Formula & Space group & lab value & Functional & Result \\
\hline
GaAlY$_{2}$O$_{6}$ & #148 & - & DFT-PBE & density 5.659 g/cm³; mean distance to the nearest neighbour 1.983 Å; lattice constant a 5.402 Å; lattice constant c 12.90 Å; mean distance from Al to its 6 nearest neighbours 1.911 Å; mean distance from Ga to its 6 nearest neighbours 1.994 Å \\
ordered Li$_{4}$In$_{2}$Al$_{0.5}$Ga$_{0.5}$As & C2/m, #12 & - & DFT-PBEsol & density 4.569 g/cm³; mean distance to the nearest neighbour 2.714 Å; lattice constant a 15.34 Å; lattice constant b 4.590 Å; lattice constant c 7.974 Å; β of the conventional cell 99.78 ° \\
MoTa$_{3}$ & #225 & - & DFT-PBE & density 15.13 g/cm³; mean distance to the nearest neighbour 2.835 Å; lattice constant a 6.546 Å; mean distance from Mo to its 8 nearest neighbours 2.835 Å; mean distance from Ta to its 8 nearest neighbours 2.835 Å \\
Ti$_{3}$GeO$_{8}$ & #156 & - & DFT-PBEsol & density 2.035 g/cm³; mean distance to the nearest neighbour 1.776 Å; lattice constant a 5.830 Å; lattice constant c 9.541 Å; mean distance from Ti to its 4 nearest neighbours 1.801 Å; mean distance from Ge to its 4 nearest neighbours 1.743 Å \\
Ga$_{3}$InCd$_{2}$S$_{8}$ & #5 & - & DFT (r2SCAN) & density 4.006 g/cm³; mean distance to the nearest neighbour 2.316 Å; lattice constant a 7.985 Å; lattice constant b 10.49 Å; lattice constant c 7.969 Å; β of the conventional cell 90.02 ° \\
L10 AuPd & #123 & - & DFT-PBE & density 15.20 g/cm³; mean distance to the nearest neighbour 2.860 Å; mean distance from Pd to its 12 nearest neighbours 2.862 Å; mean distance from Au to its 12 nearest neighbours 2.862 Å \\
ordered ZnS$_{0.25}$Se$_{0.25}$Te$_{0.5}$ & Pm, #6 & - & DFT-PBEsol & density 5.385 g/cm³; mean distance to the nearest neighbour 2.437 Å; lattice constant a 6.707 Å; lattice constant b 4.090 Å; lattice constant c 7.057 Å; β of the conventional cell 90.07 ° \\
TiYSrB$_{2}$O$_{7}$ & #146 & - & DFT-PBEsol & density 2.958 g/cm³; mean distance to the nearest neighbour 1.603 Å; lattice constant a 5.146 Å; lattice constant c 26.29 Å; mean distance from Ti to its 4 nearest neighbours 1.912 Å; mean distance from Y to its 4 nearest neighbours 2.138 Å \\
Cd$_{4}$HfSrSb$_{4}$ & #10 & - & DFT-PBEsol & density 7.598 g/cm³; mean distance to the nearest neighbour 2.964 Å; lattice constant a 6.984 Å; lattice constant b 5.096 Å; lattice constant c 7.398 Å; β of the conventional cell 93.43 ° \\
Ti$_{2}$ZrHfO$_{8}$ & #47 & - & DFT-PBE & density 5.765 g/cm³; mean distance to the nearest neighbour 2.018 Å; lattice constant a 3.123 Å; lattice constant b 6.729 Å; lattice constant c 6.764 Å; mean distance from Hf to its 6 nearest neighbours 2.069 Å \\
HfTa3Nb2N6 & Cm & - & DFT-PBE & density 12.47 g/cm³; mean distance to the nearest neighbour 2.192 Å; lattice constant a 16.28 Å; lattice constant b 3.117 Å; lattice constant c 5.503 Å; β of the conventional cell 109.1 ° \\
As$_{3}$P & #8 & - & PBE+D3(BJ) & density 5.120 g/cm³; mean distance to the nearest neighbour 2.401 Å; lattice constant a 10.67 Å; lattice constant b 3.647 Å; lattice constant c 4.264 Å; β of the conventional cell 90.78 ° \\
Sn$_{2}$HfGeO$_{8}$ & #10 & - & DFT-PBEsol & density 7.392 g/cm³; mean distance to the nearest neighbour 1.995 Å; lattice constant a 4.691 Å; lattice constant b 3.140 Å; lattice constant c 9.403 Å; β of the conventional cell 90.47 ° \\
Sn$_{2}$S$_{3}$Te & #11 & - & PBE+D3(BJ) & density 5.100 g/cm³; mean distance to the nearest neighbour 2.616 Å; lattice constant a 8.769 Å; lattice constant b 3.779 Å; lattice constant c 9.080 Å; β of the conventional cell 93.66 ° \\
Li$_{2}$N$_{2}$SO$_{5}$ & #5 & - & DFT (LDA) & density 2.398 g/cm³; mean distance to the nearest neighbour 1.437 Å; lattice constant a 8.690 Å; lattice constant b 4.820 Å; lattice constant c 5.882 Å; β of the conventional cell 120.1 ° \\
LaYTa2O8 & P2 & - & DFT (LDA) & density 7.943 g/cm³; mean distance to the nearest neighbour 1.981 Å; lattice constant a 5.163 Å; lattice constant b 5.484 Å; lattice constant c 5.338 Å; β of the conventional cell 96.98 ° \\
Ti2TaPd3SiGe2 & Pm & - & DFT (r2SCAN) & density 9.216 g/cm³; mean distance to the nearest neighbour 2.517 Å; lattice constant a 6.498 Å; lattice constant b 3.774 Å; lattice constant c 6.504 Å; β of the conventional cell 119.7 ° \\
GaLuO$_{3}$ & #161 & GaLuO3 (phase not stated): density 8.8 g/cm³ & DFT-PBEsol & density 8.759 g/cm³; mean distance to the nearest neighbour 1.982 Å; lattice constant a 5.307 Å; lattice constant c 13.65 Å; mean distance from Ga to its 6 nearest neighbours 2.014 Å \\
Al2CoRu & P4/mmm & - & DFT-PBE & density 7.005 g/cm³; mean distance to the nearest neighbour 2.545 Å; mean distance from Ru to its 8 nearest neighbours 2.545 Å; mean distance from Co to its 8 nearest neighbours 2.545 Å \\
Pt$_{4}$Zr$_{3}$HfGe$_{4}$ & #215 & - & DFT-PBEsol & density 11.01 g/cm³; mean distance to the nearest neighbour 2.649 Å; lattice constant a 6.124 Å; mean distance from Zr to its 4 nearest neighbours 2.655 Å; mean distance from Hf to its 4 nearest neighbours 2.643 Å \\
Rb$_{2}$N$_{2}$O$_{3}$Se$_{3}$ & #6 & - & DFT-PBEsol & density 3.148 g/cm³; mean distance to the nearest neighbour 1.829 Å; lattice constant a 6.075 Å; lattice constant b 6.486 Å; lattice constant c 6.496 Å; β of the conventional cell 94.39 ° \\
Zn4Se2STe & Pm & - & DFT-PBEsol & density 5.245 g/cm³; mean distance to the nearest neighbour 2.411 Å; lattice constant a 6.949 Å; lattice constant b 4.021 Å; lattice constant c 6.953 Å; β of the conventional cell 109.3 ° \\
Ge$_{3}$Sb$_{2}$SeS$_{2}$Te$_{3}$ & #8 & - & DFT (r2SCAN) & density 5.200 g/cm³; mean distance to the nearest neighbour 2.592 Å; lattice constant a 12.98 Å; lattice constant b 5.931 Å; lattice constant c 8.856 Å; β of the conventional cell 112.4 ° \\
AlMgSi$_{4}$ & #10 & - & DFT-PBEsol & density 2.498 g/cm³; mean distance to the nearest neighbour 2.496 Å; mean distance from Mg to its 8 nearest neighbours 2.803 Å; mean distance from Al to its 8 nearest neighbours 2.787 Å \\